{"compound": "Cd3Hg3Se2Te4", "space_group": "P1, No. 1", "system": "substitutional Al impurity at the Hg site (site 1 of 3), 1/6 substitution", "method": "LDA", "remark": "doubtful: it includes the strain energy of another functional's geometry", "substitution energy E_sub [eV]": -0.1}